Computed values

According to r²SCAN, Y3SnN2 in P63/mmc has an atomic volume of 18.7 Å³/atom.

According to r²SCAN, Pb7Cu8NiHo8 in Cm, No. 8 (no spin) has an atomic volume of 21.4 Å³/atom.

According to r²SCAN, the (10-17) surface of ZnIn2SnO6 in R3 has a surface energy per unit area of 1.20 J/m^2.

According to HSEsol, Be8Si8Sb15Te in C2, No. 5 has a computed band-gap energy of 0.00 eV.

According to r²SCAN+rVV10, the (010) surface of Cs2ZrO3 in Cmcm has a semilocal ionization energy of 4.10 eV and an electron affinity at the semilocal level of -0.31 eV.

According to r²SCAN, La5Si3O13 in P6_3/m, No. 176 has an equilibrium crystal shape (ECS) elongation of 1.473, a flatness of the minimum-surface-energy crystal shape of 1, a percentage of total facet area from the dominant form in the equilibrium morphology of 67 %, a weighted surface energy of the Wulff shape of 0.61 J/m^2, an E_f of a 5 nm nanoparticle of -3.425 eV per atom and a Wulff shape sphericity Ψ of 0.90.

At the r²SCAN level, RhGe in Pnma, No. 62 (face: (0 1 1), rich: Ge) shows a surface energy of the most stable (011) termination in the Ge-rich limit of 0.92 J/m^2 and a work function of the energetically preferred (011) termination in the germanium-rich limit of 4.51 eV.

According to r²SCAN, a (0001)-oriented surface of Zr2Y3N4 in P-3m1, No. 164 has a surface energy per unit area of 1.10 J/m^2.

According to HSE, CsSbSe2 in P-1, No. 2 has a computed direct band gap of 2.38 eV.

According to r²SCAN+rVV10, GaHo2Sb4 in P-4m2, No. 115 has a crystal density of 7.97 g/cm^3, an energy relative to competing phases of 119 meV atom⁻¹ and a density of states at the Fermi level of 0.36 per eV per atom.

According to r²SCAN, Ga7Gd8BO24 in P-1, No. 2 has an enthalpy of formation of -2.88 eV per atom.

At the r²SCAN level, a (100)-oriented surface of double perovskite UMgBa2O6 shows a surface energy per unit area of 1.09 J/m^2.

According to HSE, thortveitite-type Sc2Ge2O7 has a computed band-gap energy of 6.28 eV.

At the r²SCAN level, Ir7Mn in Fm-3m, No. 225 shows an atomic volume of 14.1 Å³/atom.

At the RPBE level, the (001) surface of Ta2SiAs3 in P-4m2 shows a ΔE_H (RPBE) of 0.211 eV, an adsorption energy of CO calculated with the RPBE functional of -0.41 eV and a RPBE adsorption energy of H relative to that of CO of 0.62 eV.

At the r²SCAN+rVV10 level, In3AgAs2Se2 in Fmm2, No. 42 shows an atomic volume of 27.9 Å³/atom.

At the HSE06+TS (on r²SCAN+D4's structures) level, 1T-HfTe2 (scheme: MBD-FI, parts: layers) shows an E_exf (HSE06+TS) of 23.9 meV Å⁻².

At the HSE level, MgHg2Se3 in Imm2 shows a net magnetic moment μ of 0.00 μ_B/atom.

At the r²SCAN+rVV10 level, In2Te2Se in R-3m shows a crystal density of 6.37 g/cm^3, an energy relative to competing phases of 75 meV atom⁻¹, an atomisation energy per atom of 3.01 eV per atom and a density of states at the Fermi level of 0.23 per eV per atom.

According to r²SCAN+rVV10, a (100)-oriented surface of MoHfO4 in Cmmm, No. 65 has a WF of 5.20 eV.

According to r²SCAN+D4, AlLa3C3 in Pmma, No. 51 has a net magnetic moment μ of 0.00 μ_B/atom.

At the r²SCAN level, CrSi2-type VGe2 shows a maximum local magnetic moment of 0.43 μ_B, a saturation magnetization of 0.11 T, a Fermi-level spin polarization magnitude of 34 % and an energetic preference for ferromagnetism over the lowest-lying alternative ordering of 7 meV per magnetic atom.

According to r²SCAN+U, CrTbTeO6 in P-31c, No. 163 has a bulk modulus K of 164 GPa.

At the r²SCAN level, the (001) surface of Ti4TaAl3 in I4/mcm shows a WF of 3.92 eV.